Compound	Case	Method	Remark	Result
amorphous Al2O3 with 7.2 OH per nm², carrying the product of Mo(cht)(CO)3 → Mo(cht)(CO)2* + CO	reaction Mo(cht)(CO)2* + H2 → Mo(cht)(CO)2(H2) (which leaves the surface), 1.11 nm² cell, gas at 10 Pa	transition-state theory on rev-vdW-DF2//r2SCAN+rVV10	not checked against measurements; one patch of a glass that a learned potential made; the slab has a lower form	Arrhenius activation energy of the reaction from the adsorbed state at 250 °C 0.83 eV; base-10 logarithm of the unimolecular rate constant from the adsorbed state in s⁻¹ at 250 °C 3.8; log10 of the back-reaction rate constant in s⁻¹ at 250 °C 9.8; EA (Arrhenius) for volatile product desorption at 250 °C 0.80 eV; log10 k in s⁻¹ for the product desorption step at 250 °C 10.8; base-10 logarithm of the reactive sticking coefficient, 250 °C -9.2
bare Cu(111)	reaction Hf(OtBu)4 → Hf(OtBu)3* + OtBu* (Hf(OtBu)4 = tetrakis(tert-butoxo)hafnium), 1.48 nm² cell, gas at 10 Pa	transition-state theory on optB88-vdW//r2SCAN+rVV10	r2SCAN+rVV10 missed its lab check on sticking probabilities; crowded by its periodic images	Arrhenius activation energy of the reaction from the adsorbed state at 250 °C 0.53 eV; base-10 logarithm of the unimolecular rate constant from the adsorbed state in s⁻¹ at 250 °C 8.7; log10 of the back-reaction rate constant in s⁻¹ at 250 °C 3.1; log₁₀ of the forward reaction rate per surface site (s⁻¹) at 250 °C, back reaction ignored 3.0
amorphous SiO₂ with 4.1 OH/nm²	reaction OH* + Hthd → thd* + H2O (Hthd = 2,2,6,6-tetramethyl-3,5-heptanedione (enol)), 1.45 nm² cell, gas at 10 Pa	transition-state theory on optB88-vdW//r2SCAN+rVV10	r2SCAN+rVV10 missed its lab check on sticking probabilities; one patch of a glass that a learned potential made; the slab has a lower form	Arrhenius activation energy of the reaction from the adsorbed state at 250 °C 1.19 eV; base-10 logarithm of the unimolecular rate constant from the adsorbed state in s⁻¹ at 250 °C 0.5; log10 of the back-reaction rate constant in s⁻¹ at 250 °C 6.7; base-10 logarithm of the reactive sticking coefficient, 250 °C -4.4
clean tungsten (110) surface	reaction PhNMe2 → C8H10N* + H* (by C-H scission; PhNMe2 = N,N-dimethylaniline), 1.13 nm² cell, gas at 10 Pa	transition-state theory on optB88-vdW//r2SCAN+rVV10	r2SCAN+rVV10 missed its lab check on sticking probabilities	Arrhenius activation energy of the reaction from the adsorbed state at 250 °C 0.76 eV; base-10 logarithm of the unimolecular rate constant from the adsorbed state in s⁻¹ at 250 °C 5.8; log10 of the back-reaction rate constant in s⁻¹ at 250 °C -0.4; base-10 logarithm of the reactive sticking coefficient, 250 °C 0.0
amorphous Si₃N₄ film surface with NH₂ and NH site densities of 4.3 and 4.3 nm⁻², respectively	reaction [C5H9O2]* + Hf(NMe2)4 → NMe2* + [C5H9O2]Hf(NMe2)3 (Hf(NMe2)4 = tetrakis(dimethylamido)hafnium) at a full inhibitor layer of pivalic acid (bound by tBuCOOH + NH2* → C5H9O2* + NH3; 3.4 per nm²), 1.16 nm² cell, gas at 10 Pa	transition-state theory on rev-vdW-DF2//r2SCAN+rVV10	not checked against measurements; from a constrained structure, not a true saddle; its edge-sharing tetrahedra may be unusually reactive; one patch of a glass that a learned potential made; other bonds change too; the slab has a lower form; with estimated vibrations	Arrhenius activation energy of the reaction from the adsorbed state at 250 °C 5.78 eV; base-10 logarithm of the unimolecular rate constant from the adsorbed state in s⁻¹ at 250 °C -47.1; base-10 logarithm of the reactive sticking coefficient, 250 °C -61.7
amorphous HfO₂ with 6.7 OH/nm²	reaction Hf(NMe2)4 → HfC8H24N4(H)* (in which the surface's O-H bond parts, with what it took from the surface in brackets; Hf(NMe2)4 = tetrakis(dimethylamido)hafnium) at a full inhibitor layer of hexamethyldisilazane (bound by SiMe3(NHSiMe3) + H* → SiC3H9* + SiC3H11N; 2.5 per nm²), 1.19 nm² cell, gas at 10 Pa	transition-state theory on HSE06-D3(BJ)//r2SCAN+rVV10	not checked against measurements; one patch of a glass that a learned potential made; with estimated vibrations	Arrhenius activation energy of the reaction from the adsorbed state at 250 °C 0.36 eV; base-10 logarithm of the unimolecular rate constant from the adsorbed state in s⁻¹ at 250 °C 7.3; log₁₀ of the forward reaction rate per surface site (s⁻¹) at 250 °C, back reaction ignored -2.2
amorphous Ta₂O₅ with 4.7 OH/nm²	reaction pyridine → C5H5N(H)* (in which the surface's O-H bond parts, with what it took from the surface in brackets), 1.27 nm² cell, gas at 10 Pa	transition-state theory on HSE06-D3(BJ)//r2SCAN+rVV10	r2SCAN+rVV10 missed its lab check on sticking probabilities; from a constrained structure, not a true saddle; one patch of a glass that a learned potential made; the slab has a lower form; with estimated vibrations	Arrhenius activation energy of the reaction from the adsorbed state at 250 °C 0.28 eV; base-10 logarithm of the unimolecular rate constant from the adsorbed state in s⁻¹ at 250 °C 9.7; log₁₀ of the forward reaction rate per surface site (s⁻¹) at 250 °C, back reaction ignored 4.4
Cu₂O(100) with bridging OH at an areal density of 5.6/nm², standing in for copper's native oxide	reaction O-H* + HfCl4 → O-HfCl3* + HCl, 1.43 nm² cell, gas at 10 Pa	transition-state theory on rev-vdW-DF2//r2SCAN+rVV10	this method missed its lab check on sticking probabilities; with estimated vibrations	Arrhenius activation energy of the reaction from the adsorbed state at 250 °C 0.76 eV; base-10 logarithm of the unimolecular rate constant from the adsorbed state in s⁻¹ at 250 °C 5.8; log10 of the back-reaction rate constant in s⁻¹ at 250 °C 12.6; base-10 logarithm of the reactive sticking coefficient, 250 °C -0.1
amorphous MoO3 with 4.1 OH per nm² (a model of molybdenum's native oxide)	reaction OH* + Hacac → acac* + H2O (Hacac = acetylacetone (enol)), 1.46 nm² cell, gas at 10 Pa	transition-state theory on HSE06-D3(BJ)//r2SCAN+rVV10	r2SCAN+rVV10 missed its lab check on sticking probabilities; a structure isn't fully relaxed; one patch of a glass that a learned potential made	Arrhenius activation energy of the reaction from the adsorbed state at 250 °C 0.07 eV; base-10 logarithm of the unimolecular rate constant from the adsorbed state in s⁻¹ at 250 °C 12.2
amorphous TiO₂ with 4.1 OH/nm²	reaction O-H* + HfCl4 → O-HfCl3* + HCl, 1.46 nm² cell, gas at 10 Pa	transition-state theory on optB88-vdW//r2SCAN+rVV10	r2SCAN+rVV10 missed its lab check on sticking probabilities; one patch of a glass that a learned potential made; with estimated vibrations	Arrhenius activation energy of the reaction from the adsorbed state at 250 °C 0.45 eV; base-10 logarithm of the unimolecular rate constant from the adsorbed state in s⁻¹ at 250 °C 8.7; log10 of the back-reaction rate constant in s⁻¹ at 250 °C 10.7; base-10 logarithm of the reactive sticking coefficient, 250 °C 0.0
bare C54-phase TiSi₂(001)	reaction C3H9Si* + H2O → C3H10OSi + H* at a full inhibitor layer of (dimethylamino)trimethylsilane (bound by SiMe3(NMe2) → SiC3H9* + C2H6N*; 1.3 per nm²), 1.57 nm² cell, gas at 10 Pa	transition-state theory on r2SCAN+rVV10	this method missed its lab check on layers' densities and losses; a higher saddle may lie on the way; the slab has a lower form	Arrhenius activation energy of the reaction from the adsorbed state at 250 °C 0.40 eV; log10 of the forward prefactor in s⁻¹ at 250 °C, with the adsorbed state as the initial state 11.9; base-10 logarithm of the unimolecular rate constant from the adsorbed state in s⁻¹ at 250 °C 8.0; base-10 logarithm of the reactive sticking coefficient, 250 °C -2.0
Si0.5Ge0.5(100)-(2×1), with one Cl on each dimer atom	reaction Cl* + SiH4 → H* + SiH3Cl, 1.22 nm² cell, gas at 10 Pa	transition-state theory on ωB97M-V//r2SCAN+rVV10	r2SCAN+rVV10 missed its lab check on sticking probabilities; one random arrangement of the alloy	Arrhenius activation energy of the reaction from the adsorbed state at 250 °C 1.31 eV; base-10 logarithm of the unimolecular rate constant from the adsorbed state in s⁻¹ at 250 °C -2.0; log10 of the back-reaction rate constant in s⁻¹ at 250 °C -2.2; base-10 logarithm of the reactive sticking coefficient, 250 °C -14.6